polar orthorhombic (Pca21) Hf0.5Zr0.5O2 (clamped to the polar phase's (011) plane at +1% biaxial strain, in its own lowest orientation, one quasi-random Hf16Zr16O64 cell) was studied in HSE06 on r2SCAN+rVV10 geometries (remark: not checked against measurements), where its calculated band-gap energy equals 5.69 eV.
Within RPBE//rev-vdW-DF2, the reaction Si2H6* → 2 SiH3* on Si-terminated CoSi2(111) precovered with 3.4 acac per nm² (1.49 nm² cell, acac: acetylacetonate) (remark: the layer has a lower arrangement that the search missed; the barrier may be too high, as the path starts above the reactants' lowest state; the surface itself rearranges; the layer rearranges into a higher form than its reference, and a lower one may exist; the barrier may be too low, as DFT didn't follow the whole path) is found to have a transition-state energy referenced to the vapor-phase reactant of 2.90 eV.
Br at the Cu(111)/β-Si₃N₄(0001) coincidence interface (on the most loosely packed Cu site, 0.50 nm²/solute, 9:1 matched surface cells, rotated 0°, Si₃N₄ strained by -0.3%/-0.3%) was studied in r²SCAN (remark: not checked against measurements; an idealized interface, with no sites tried inside the Si3N4), where its ΔE_seg (bulk Cu substitutional reference, negative = exothermic segregation) equals -1.48 eV.
An O vacancy next to substitutional Mg on the Zn site in zinc oxide (ZnO) (total magnetization (μB): 0 for q = +2, 1 for q = +1) was studied in HSE06 + one-dimensional multiphonon theory (remark: one charge is never the lowest (negative U); the pair isn't bound at some charges; other routes probably dominate; such values missed their lab check badly, and real capture can be far faster), where its direct non-radiative multiphonon capture cross-section for holes at room temperature, defect initially in charge state +1 equals 3.3e-23 cm², its direct non-radiative multiphonon capture cross-section for holes at 450 K, defect initially in charge state +1 equals 2e-22 cm², its hole trapping coefficient at room temperature via direct multiphonon emission, trap charge state +1 prior to capture equals 3e-16 cm³/s and its E_a(σ_p) near 300 K, q = +1 before capture equals 0.13 eV.